Computed values

[LDA on rescaled PBEsol geometries] TiN (#225), open step (edge ∥ [11-2]) on the (111) surface (N termination), unreconstructed, one layer high, from the vicinal (375) surface with terraces 7.4 Å wide, lowest-energy edge termination in PBEsol at midway chemical potentials, whose least coordinated atom is N with 3 neighbours, with 1 fewer N atom per period than the crystal and its terraces would have (remark: such dipoles came out smaller than the few measured ones): step dipole moment per repeat unit (positive when it reduces the work function) = 2.360 D
[optB88-vdW on rev-vdW-DF2 geometries] α-Al2O3 (surface orientation (0001), no adsorbates), ordered monolayer of the alcohol C18H38O (R-OH → RO* + H*, R = octadecyl, H* on a surface anion) (remark: not checked against measurements; a small difference, which magnifies errors): energy change per molecule added on taking the packing density from 2.56 to 3.41 per nm² (negative if energy is released) = -4.0 eV, energy change per molecule added on taking the packing density from 3.41 to 5.11 per nm² (negative if energy is released) = -3.4 eV
[r²SCAN-D4//ωB97X-D3(BJ)] process WF2Cl4(g) + e⁻ → WF2Cl3(g) + Cl⁺(g) + 2e⁻ (remark: not checked against measurements): thermodynamic energy threshold E_thr at 0 K = 15.79 eV
[HSE06 on r²SCAN geometries] amorphous InGaZnO4 (cooled at 3 K/ps), O atom (bonded to 1 In, 2 Ga and 1 Zn at 1.84 to 2.34 Å), defect-free, quenched sample 7 (remark: such values missed their lab check; a learned potential made the glass): ¹⁷O C_Q = 4.39 MHz
[r²SCAN+rVV10] bare Cu(111), H2 adsorbed on a full inhibitor layer of acetic acid (bound by AcOH → C2H3O2* + ½ H2; 6.7 per nm²), 1.48 nm² cell (remark: this method missed its lab check on layers' densities and losses): ΔE_ads for the molecularly adsorbed state (negative = stable) = -0.04 eV
[r²SCAN] amorphous gallium-zinc oxide (1:1 Ga:Zn), Zn atom (neighbours O at 1.94, 1.97, 2.01 and 2.07 Å; nearest metal Ga at 2.94 Å; 2.45 Å from the defect) at interstitial H (charge 0; as H on metal; nearest metals Zn at 1.7 Å, Zn at 2.4 Å, Ga at 2.6 Å, Zn at 2.9 Å and Ga at 3.0 Å) (remark: a learned potential made the glass; this form is never the stable one in HSE06): spin-up minus spin-down s-electron count in the atomic PAW sphere = -0.002 electrons, atomic p spin population (PAW sphere) = -0.001 electrons, net spin of d character in the atom's projector augmented-wave sphere = 0.009 electrons
[rev-vdW-DF2] the reaction CH2CCH* → CH2CC* + H* on Mo/N-terminated β-Mo2N(001) (remark: this method missed its lab check; the program warned about an electronic state): reaction barrier measured from the adsorbed reactant = 0.26 eV
[r²SCAN] ZnO, Si-for-Zn substitution paired with a Sn-for-Zn substitution, charge +2 (remark: such values missed their lab check, which had only other elements): Zn 2p initial-state CLS (binding-energy scale, perfect-crystal reference) of one atom at a distance of 4.7 Å from the defect centre = 0.87 eV
[r²SCAN+rVV10+SOC] single Sn atom adsorbed on free-standing puckered SnS monolayer (remark: such values missed their lab check): trap level Et − Ev (0/-) = 1.51 eV, trap depth Ec − Et (0/-) = 0.27 eV, ε(0/-1) − E_vac = -3.45 eV
[r²SCAN] non-crystalline In–Ga–Zn oxide with [In]:[Ga]:[Zn] = 5:1:6, H atom (neighbours Ga at 1.58 Å (which has 3 O); nearest O at 2.71 and 2.82 Å) at an O vacancy holding two H (charge +1; as one H on metal and a hydroxyl; the missing O was bonded to 2 In and 1 Ga; nearest metals Ga at 1.9 Å, In at 2.4 Å, In at 2.5 Å, Zn at 3.2 Å and Zn at 3.7 Å) (remark: a learned potential made the glass; this form is never the stable one in HSE06): spin-up minus spin-down s-electron count in the atomic PAW sphere = 0.009 electrons
[r²SCAN] amorphous indium-gallium oxide (1:2 In:Ga), O atom (bonded to 1 In and 3 Ga; 3.77 Å from the defect) at interstitial H (charge +1; as a hydroxyl; nearest metals Ga at 2.4 Å, Ga at 2.5 Å, In at 2.6 Å, In at 2.9 Å and In at 3.1 Å) (remark: such values missed their lab check; a learned potential made the glass): ¹⁷O C_Q = -2.09 MHz, asymmetry parameter η of the electric field gradient tensor = 0.64
[PBEsol + Boltzmann transport with a constant mean free path] YRu3B2 (#191), r2SCAN structure (remark: the same calculation in r2SCAN missed its lab check): 295 K ordinary Hall coeff. (low field, B along a, − for electrons, + for holes) = 0.470 ×10⁻¹⁰ m³/C, ordinary part of the weak-field Hall coefficient at 295 K for H//c (RH < 0 if electron-like) = -0.014 ×10⁻¹⁰ m³/C, ordinary Hall effect (OHE) coefficient averaged over orientations at 295 K (weak field, negative for electrons) = 0.309 ×10⁻¹⁰ m³/C
[r²SCAN-D4/SMD//B3LYP-D4] the aqueous cleavage of the Ge-H bond of Ge(SiH3)2F-H (a cluster model of SiGe) by HF, 3 further explicit waters, etchant at 1 mol/L, associative path (remark: this method missed its lab check; in ωB97M-V/SMD it lies below a neighboring minimum, so is no barrier from that side): Gibbs free energy of the first transition state (Ge-F bond formation and H transfer) relative to the separated reactants at 25 °C = 25.9 kJ/mol
[r²SCAN+rVV10//rev-vdW-DF2] the reaction Co(acac)* → Co* + acac* on Co/Si-terminated CoSi(100), acac: acetylacetonate (remark: the same calculation in rev-vdW-DF2 missed its lab check; the energy of spin polarization is rev-vdW-DF2's; the saddle has no imaginary mode on a rigid slab; may be too high, as its change with spin is borrowed; the barrier may be too low, as DFT didn't follow the whole path; a much lower path may exist; the slab's lower magnetic state isn't used): reaction barrier measured from the adsorbed reactant = 1.75 eV
[ωB97M-V//ωB97X-D3(BJ)] gas-phase proton-transfer reaction TaI5 + HCl → TaClI4 + HI (remark: this method missed its lab check on activation energies): enthalpic barrier at 298 K from infinitely separated reactants along the singlet reaction path = 17.8 kJ/mol
[r²SCAN+rVV10] Rh(111) with 9.1 F/nm² on the terrace, etch step *RhF + *F → RhF2(g) (the Rh is an adatom, and takes F from the terrace), 0.99 nm² cell (remark: r2SCAN+rVV10's magnetism here may be an artefact): Rh-F separation at the saddle point (bond formed in the reaction) = 2.79 angstrom, Rh–F separation at the saddle point (shortest of 3 bonds broken in the reaction) = 2.02 angstrom, length of the longest of 3 scissile Rh-F bonds in the transition-state geometry = 2.54 angstrom, lower-bound estimate of the imaginary harmonic frequency at the transition state = 111 1/cm